- MgVRh in No. 129: r2SCAN meta-GGA bulk resistivity times mean free path along the axis where the product is largest 122 ×10⁻¹⁶ Ω m²